compound, symmetry, case, functional, remark, result, expt.
Mo4Se5S3, Cm, -, GFN1-xTB (tight binding), doubtful: it relaxed to a cell whose proportions differ from the given one's by over 8%, calculated largest energy gap near the Fermi level 0.968 eV; calculated energy gap between occupied and unoccupied states 0.968 eV, -
tin zinc oxide Sn3ZnO4, "Amm2, no. 38", "2D sheet, 1 layer", PBE+D3(BJ), -, hole effective mass m_h* harmonically averaged over directions 4.292 m0, -
GaAl2N3, Cmc21, "Hg substituting for Ga, 1 in 4", GGA-PBE, -, "a 3.169 Å; b 16.74 Å; c-axis lattice parameter 5.156 Å; ⟨d_NN⟩ (dopant site, 4-fold coordination) 2.218 Å; volume change per atom 3.612 %", -
SnZrS2Se2, P3m1, -, r²SCAN+D3(BJ), -, a 3.736 Å; c-axis lattice parameter 12.08 Å, -
Ta-Nb-Al compound Ta2NbAl9, "C2/m, no. 12", -, LDA, -, DOS near E_F (about ±0.4 eV) 0.163 states/eV per atom, -
wurtzite boron phosphide, -, -, LDA, -, a 3.159 Å; c-axis lattice parameter 5.242 Å; volumetric mass density 3.063 g/cc; average nearest-neighbor distance ⟨d_NN⟩ 1.940 Å; minimum interatomic distance 1.940 Å, "BP (sphalerite, F-43m): density 2.97 g/cm³ (theoretical (X-ray) density)"
MoSi2C3, "P3m1, no. 156", "neutral C-on-Mo antisite defect (site 1 of 2), 48-atom cell", LDA, -, DOS near E_F (about ±0.4 eV) 0.253 states/eV per atom, -
Ga5Al2PAs6, "R3m, no. 160", -, GGA-PBE, -, a 4.035 Å; c-axis lattice parameter 69.18 Å, -
tin silicide SnSi5, "Pm, no. 6", -, MACE-MPA-0 (machine-learned potential), -, Voigt–Reuss–Hill shear modulus 37.05 GPa; Young's modulus (Voigt–Reuss–Hill average) 96.12 GPa; highest Γ-point phonon frequency of the simulation cell 419.3 1/cm, -
Y2HfGeO7(010) surface, "Cm, no. 8", 9.3 Å film, GGA-PBE, -, E_vac − E_CBM 2.02 eV, -
zirconium molybdenum selenide ZrMoSe4, "Cm, no. 8", "2D sheet, 1 layer", PBE+D3(BJ), -, energy of cleavage 0.56 J/m², -
Ga4Sb3Bi, P-4m2, -, GGA-PBE, -, a 4.487 Å; c-axis lattice parameter 12.28 Å, -
ordered CoTa0.5Nb2.5S6, "P321, no. 150", -, PET-OMat-S (machine-learned potential), -, E_form -1.01 eV per atom, -
α-gallium oxide(0001) surface, "R-3c, no. 167", 4.5 Å film, PET-MAD-S 1.6 (machine-learned potential), -, specific surface energy 1.27 J/m², -
titanium tantalum tungsten nitride TiTaWN3, "P3m1, no. 156", "neutral interstitial O atom, 24-atom cell", r²SCAN, "doubtful: the average over energy may be far from the value at the Fermi level itself, and can even change the other way", DOS near E_F (about ±0.4 eV) 0.228 states/eV per atom, -
indium gallium nitride InGa2N3, "Cmc21, no. 36", "In-site Al, 1 in 4", GGA-PBEsol, -, calculated largest energy gap near the Fermi level 1.163 eV; calculated energy gap between occupied and unoccupied states 1.163 eV, -